Crystal	Space group	System	Method	Remark	Result
B20 ruthenium monosilicide	-	Au_i center	DD-RSH-CAM	a lower state may be missing; a charge may not be stable; this method missed its lab check	upper limit of the stable charge-state range 1 e
α-cristobalite SiO2(101) with 4.9 Q³ silanols/nm²	-	C atom (in C6H18N3O3Zr; bonded to 3 H and N; one of 5 alike) of the adsorbed product of the step O-Zr(NMe2)3* + O3 → O-Zr(NMe2)2(NMeCH2-OOOH)* (earlier: Zr(NMe2)4 binds at O-H and loses NMe2 as HNMe2), coverage 0.61 per nm²	PBEsol ΔSCF on r²SCAN+rVV10 geometries	not checked against measurements; the product may have lower forms	ΔBE C 1s vs. isolated Zr(NMe2)4 molecule (C bonded to 3 H and N, 8-atom average) -0.04 eV
adsorbate-free Mo(110)	-	surface Mo atom (bonded to 10 Mo, and to O of the adsorbate; 0.2 Å above the adsorbate-free surface's top heavy atom; one of 3 alike) beside intact adsorbed Hf(OtBu)4, coverage 0.65 per nm²	PBEsol ΔSCF on r²SCAN+rVV10 geometries	its lab check passed, but had no case like this	Mo 3d5/2 binding energy (referenced to the Fermi level, calibrated to one measured line) 227.93 eV; binding energy offset of the molybdenum 3d5/2 photoemission peak from the substrate's own peak 0.03 eV
A-lanthanum(III) oxide	-	N_O-V_La, charge -3, spin 1/2, on the O site with 6 La at a mean 2.73 Å, about C1 symmetry, nucleus: O with 4 La at 2.36 to 2.40 Å, 3.0 Å from the atom with the most spin	DD-PBE0 on HSE06 geometries	-	¹⁷O A_iso -0.13 MHz; anisotropic ¹⁷O hyperfine coupling constant b (A∥ = a + 2b) -0.90 MHz; ¹⁷O quadrupole coupling constant 0.31 MHz; ∫(ρ↑ − ρ↓) dV over the atom's Voronoi cell 0.004 electrons
bilayer of H-MoSTe (Te-Mo-S from the bottom) on MoSe2 midway between AbA BcB and AbA CaC stacking	-	sites lettered from the bottom, anions in capitals, strained to a common lattice	optB86b-vdW	not checked against measurements	potential step (top vacuum minus bottom vacuum) -1321.4 mV
amorphous In-Ga oxide (In:Ga = 1:5)	-	Ga atom (bonded to 4 O at 1.82 to 1.84 Å), defect-free, quenched sample 6	r²SCAN with semicore states	such values missed their lab check; a learned potential made the glass	⁷¹Ga quadrupole coupling constant (C_Q) -11.4 MHz
a-Al2O3/a-InGaZn4O7 stack	-	O atom (bonded to 2 Zn at 1.89 to 1.93 Å and 1 In at 2.01 Å; 6.0 Å from the defect's centre; 6.3 Å into the amorphous InGaZn4O7 from the interface) at N on O's site with added H (charge +5; spin moment 1 μB; 6.7 Å into the amorphous InGaZn4O7 from the interface) in a stack	r²SCAN ΔSCF on HSE06 geometries	atoms' shifts narrowly missed their lab check; one small model of the interface; the mean of any spin-split line; includes a wider rearrangement of the stack; an unsure alignment; atoms move off their sites	O 1s chemical shift from the average binding energy in the bulk-like region of the amorphous InGaZn4O7 in the absence of the defect 0.12 eV
hydroxylated monoclinic HfO2(-111) slab carrying 2.3 bridging and 2.3 terminal OH groups per square nanometer	-	band of the Hf-O stretch of O bonded to Hf and Mo (mixed with the antisymmetric Hf-O stretch of O bonded to three Hf and Mo; Mo-O stretch of O bonded to three Hf and Mo; one mode per cell) at the reacting site after the step O-H* + MoO2Cl2 → O-MoO2Cl* + HCl, 1.3 nm² cell	GGA-PBEsol	the product may have lower forms	average length of the bonds undergoing the stretching vibration 2.197 Å
niobium(IV) carbide	Fm-3m	vacancy-assisted In migration, on Nb's site, paired with a vacancy of Nb	r²SCAN	-	Bader atomic charge of indium in the transition-state configuration 0.76 e; In magnetic moment at the saddle point 0 μ_B; relaxation volume ΔV_rel at the transition state 6.8 Å^3; shortest In-C interatomic distance at the saddle point 2.21 Å
amorphous In-Ga-Zn oxide (In:Ga:Zn = 1:4:1)	-	O atom (bonded to 2 In and 2 Ga at 1.87 to 2.44 Å), defect-free, quenched sample 6	r²SCAN with semicore states	such values missed their lab check; a learned potential made the glass	electric quadrupole coupling constant C_Q of the O-17 nucleus 3.03 MHz
tantalum diboride	P6/mmm	vacancy-assisted La migration, on Ta's site, paired with a vacancy of Ta	RPBE on r²SCAN geometries	the same calculation in r2SCAN missed its lab check	diffusion activation energy at constant vacancy concentration 5.68 eV
hydroxylated monoclinic ZrO2 (-111) with a bridging OH density of 4.5 nm⁻²	-	reaction O-H* + AlMe2(OiPr) → O-AlMe(OiPr)* + CH4 (first ligand exchange), 1.33 nm² cell	r²SCAN+rVV10	-	vacuum-referenced highest occupied level of the reacted slab once any volatile product has desorbed -6.43 eV; energy of the slab's lowest unoccupied state relative to the vacuum level after reaction and removal of any gas-phase product -2.06 eV; shift in the cell's dipole toward the vacuum after the step and purge of any gaseous product, referenced to the pre-step surface 0.03 e Å
rearranged form of bare β-Ga2O3(010), after replacing 10.2 O per nm² by 2 F each	-	reaction O(surface) + 2 HF(g) → 2 F(surface) + H2O(g), 1.37 nm² cell	rev-vdW-DF2//r²SCAN+rVV10	not checked against measurements; a rebuilt layer, which a real surface needn't reach	mean energy of reaction for raising the coverage from 7.3 per nm² to this value -0.58 eV
regular O atom near the interface of amorphous Al2O3 on SnO(001)	-	2.6 Å into the amorphous Al2O3 from interface 2, total charge +1, reaction: O-H → H on another O, sought towards the channel's middle	HISS + transition-state theory with a kT/h prefactor	one path at one site in one model; not checked against measurements	log10 k_−1 (k_−1 in s⁻¹, reverse step, ZPE-corrected) at 125 °C -2.3; log10 k_−1 (k_−1 in s⁻¹, reverse step, ZPE-corrected) at 400 °C 4.2
gas-phase ion-pair formation e⁻ + SnCl2(NMe2)2 → SnCl2(NMe2)⁻ + NMe2⁺ (rearranged) + e⁻	-	-	B2GP-PLYP-D3(BJ)//ωB97X-D3(BJ)	not checked against measurements	thermochemical onset at 0 K 4.78 eV
Pca2₁ Hf0.5Zr0.5O2:N (3.12% anion-site substitution, 1.56% of O sites vacant for charge compensation)	-	(001) film at -2% biaxial strain, one quasi-random Hf16Zr16O61N2 cell, lowest unconstrained path found for polarization reversal in 32 formula units	HSE06 on r²SCAN+rVV10 geometries	not checked against measurements; the path passes a structure below both polar states	energy barrier for polarization reversal 41.3 meV per formula unit